1. TlAsP₂S₆ (space group P2₁): hybrid DFT (HSE06) average distance from the As site to its 5 nearest neighbors 2.592 Å